Computed values

GGA-PBEsol run on Ti₂Pt₂GeSi (R3m), (0001) in-plane biaxial strain of -2% (remark: without LO-TO splitting) finished: maximum zone-center phonon frequency (no LO-TO splitting) = 333 cm⁻¹
HSE run on Y2CrN (C2/m) finished: net spin moment = 0.81 μ_B/atom
WC run on zinc-blende AlP (F-43m) finished: volume = 20.5 A^3/atom
HSE run on GeHfO3 (R3m) finished: calculated smallest direct gap = 4.776 eV
r²SCAN run on CsRb₂AgF₄ (Imm2) finished: electron effective mass m* = 0.67 m0
HSE run on KTaAs₂ (I4̄2d), (001) in-plane biaxial strain of +0.8% finished: volume = 34.2 A^3/atom
GGA-PBEsol run on Ba₄SiGeTe₄Se₄ (Pm) finished: electron effective mass m* = 0.38 m0
r²SCAN run on cubic perovskite CsCdCl₃ finished: B0 = 36 GPa
r2SCAN+SOC run on Li₃BiS₄ (I4̄2m) finished: electron effective mass m* = 0.78 m0
r²SCAN run on Nb₂B (R3m) finished: volume = 14.2 A^3/atom
r²SCAN run on Ca₄AlCo₃O₁₀ (Cm) finished: formation energy = -2.42 eV/atom
GGA-PBEsol run on CsLiGeF6 (P312) finished: static dielectric constant ε0 = 5.6
r²SCAN run on Lu₄Se₃O₄ (Amm2) (remark: doubtful: the k-mesh, or the interpolation on it, may be too coarse) finished: calculated smallest direct gap = 1.137 eV
PET-MAD-S 1.6 (machine-learned potential) run on Y₂AgAl₇ (P4̄m2) finished: Voigt–Reuss–Hill shear modulus = 28.79 GPa, isotropic Young's modulus in the Voigt–Reuss–Hill (VRH) scheme = 76.53 GPa, C11 = 107.5 GPa, C12 = 47.17 GPa, C13 = 60.31 GPa, C33 = 128.0 GPa
r²SCAN run on cubic Sr2Si (Fm-3m), +1.6% biaxial strain in the (001) plane, other dimensions held finished: average nearest-neighbor distance ⟨dNN⟩ = 3.339 angstrom, min. Sr–1NN distance = 3.339 angstrom, maximum first-shell bond length around strontium = 3.339 angstrom
r2SCAN+D3(BJ) run on HfNb3S6Te2 (P3m1) finished: volume = 21.9 A^3/atom